Calculated properties

r2SCAN on r2SCAN+rVV10 geometries run on unpassivated Si(111) surface in the 2×2 adatom–rest-atom structure, B atom (in BCl2; bonded to 2 Cl, and to Si of the surface) of reacted BCl3 (split into BCl2 (on Si) and Cl (on Si)), coverage 0.65 per nm² (remark: the real surface's full reconstruction is left out; other products may be lower; less sure, as electrons probably drifted into a level that the hole pulls down) finished: Bader charge of B (with the core hole, counting its charge) = -0.19 e, adsorbate's gain of Bader electrons with the core hole (which overstates the charge transfer) = 0.81